DFT-PBEsol gives LaAuO₂ (R3̄m) (+0.5% biaxial strain in the (0001) plane) a calculated smallest direct gap of 2.464 eV. hybrid DFT (HSE06) predicts that MgAgGaTe₃ (Cm) has a calculated smallest direct gap of 1.055 eV. CAM-B3LYP gives ordered In₀.₂₅Ga₀.₇₅P (R3m) a calculated smallest direct gap of 4.448 eV. DFT (LDA) gives PdSnF₆ (R3̄m) a calculated smallest direct gap of 0.763 eV. TASK predicts that Mg₃Zn₄Te₇ (R3m) has a calculated smallest direct gap of 2.668 eV. r2SCAN+SOC predicts that Ge7Si (R3m) has a calculated smallest direct gap of 0.451 eV. B1WC gives Pb4CdSnTe6 (P-3m1) a calculated smallest direct gap of 1.181 eV. optPBE-vdW predicts that B₃PAsSb (Cm) has a calculated smallest direct gap of 1.157 eV. DD-r2SCANH gives BiSbO4 (I41/a) (on the lattice of BiVO4) a calculated smallest direct gap of 4.435 eV. DFT (LDA) predicts that ordered CaS₀.₅Se₀.₅ (R3̄m) (+1.5% uniaxial strain along [0001]) has a calculated smallest direct gap of 2.726 eV. WC predicts that CsInS₂ (R3̄m) (on the lattice of TlInS2) has a calculated smallest direct gap of 2.289 eV. GW (G0W0@r2SCAN) predicts that CsLi₂Sb (R3̄m) has a calculated smallest direct gap of 1.683 eV.